DFT results

| Compound | Symmetry | Case | Theory | Remark | Change in the relaxed work of separation per Cr atom (its segregation energy from the crystal to the new surface, negative if it embrittles) [eV] | Relative change in the relaxed work of separation (from the pure crystal's) [%] |
|---|---|---|---|---|---|---|
| cubic copper (Cu) | Fm-3m | cleavage along a (100) plane doped with Cr at Cu sites, Γ_Cr = 3.92 nm⁻² (1 per 4 primitive 2D cells), cell charge q = 0, cleaved between atomic planes spaced by 1.79 Å | PBEsol on rescaled r2SCAN geometries | the same calculation in r2SCAN missed its lab check | 0.11 | 1.8 |